When C on Si's site next to interstitial Co in diamond cubic Si (Fd-3m) (charge 0, C2v symmetry, local vibrational mode: the highest of 3 found about its light atoms) is calculated with PBEsol at r²SCAN's lattice (remark: further local modes may be missing), the harmonic wavenumber for a supercell of 64 lattice sites with single-k-point sampling is 642 cm-1.

We ran r²SCAN+rVV10 on the band of the skeletal bend at CH bonded to two C and Hf (the higher in wavenumber of 2 such; 2 modes per cell) at the reacting site after the step O-H* + Hf(MeCp)2Me(OMe) → O-Hf(MeCp)2(OMe)* + CH4 on α-cristobalite SiO2(101) with 4.9 single silanols per nm² (1.6 nm² cell) (remark: such values missed their lab check in r2SCAN+rVV10; the product may have lower forms) and found that its intensity-weighted ⟨ν̃_harm⟩ is 872 cm-1.